Formula & Space group & Case & Method & Remark & Highest-frequency Γ mode without LO–TO splitting [cm^-1] \\
\hline
InAlPAs & P3m1, no. 156 & shear strain of +1.5% between the [1-100] and [0001] directions & DFT (r2SCAN) & without LO-TO splitting & 431 \\
Cd3BeS2Te2 & P3m1, no. 156 & under an applied pressure of 6 GPa & DFT (r2SCAN) & without LO-TO splitting & 609 \\
HfNbZn2 & Fm-3m, no. 225 & - & PET-OMAD-S (machine-learned potential) & without LO-TO splitting & 194 \\
CdHg3Te4 & I-42m & - & DFT-PBEsol & without LO-TO splitting & 150 \\